Computed values

Sr6ZrO8 (Fm-3m)
functional: CAM-B3LYP
theoretical smallest direct gap: 8.368 eV